crystal & case & theory & Bader atomic charge of the W atom taking part in the reaction, at the transition state [e] & Bader atomic charge of the C atom taking part in the reaction, at the transition state [e] & Bader atomic charge of the H atom taking part in the reaction, at the transition state [e] \\
\hline
bare W(110) & reaction Hf(OtBu)4 → C16H35HfO4* + H* (by C-H scission; Hf(OtBu)4 = tetrakis(tert-butoxo)hafnium), 1.48 nm² cell & r²SCAN+rVV10 & 0.25 & -0.25 & -0.13 \\